First-principles data

Q: What does HSE06 give for a pair made of Al-site Si and a N vacancy in wurtzite AlN (P6_3mc) (charge -1, spin 1/2, about Cs symmetry, nucleus: Al with 4 N at 1.89 to 1.91 Å, 3.33 Å from the atom with the most spin, mean of 2 alike) (remark: the isotropic part lacks core polarization)?
A: The smallest-magnitude principal value of the ²⁷Al hyperfine tensor is 16.5 MHz, the aluminum-27 A-tensor principal value ranked second by magnitude is 16.7 MHz and the principal ²⁷Al hyperfine coupling of largest magnitude is 19.9 MHz.

Q: What does HSE06 give for Al-site Pb in alpha-Al2O3 (R-3c) (charge 0, spin 1/2, about C3 symmetry, nucleus: Al with 6 O at 1.82 to 1.99 Å, 2.95 Å from the atom with the most spin, mean of 3 alike) (remark: the isotropic part lacks core polarization)?
A: The smallest-magnitude principal value of the ²⁷Al hyperfine tensor is -3.66 MHz, the aluminum-27 A-tensor principal value ranked second by magnitude is -4.51 MHz and the principal ²⁷Al hyperfine coupling of largest magnitude is -4.89 MHz.